Computed values

When the band of the antisymmetric C-H stretch of CH2 bonded to C and N (2 modes per cell) at the reacting site after the step O-SiMe3* + SiH2(NEt2)2 → O-SiH2(NEt2)* + SiMe3(NEt2) (earlier: SiMe3(NMe2) binds at O-H and loses NMe2 as HNMe2) on Q³ α-cristobalite SiO$_{2}$(101) surface (4.9 SiOH nm⁻²) (cell area 1.6 nm²) is calculated with rev-vdW-DF2 (remark: the product may have lower forms), the bond length averaged over the stretching bonds is 1.103 Å.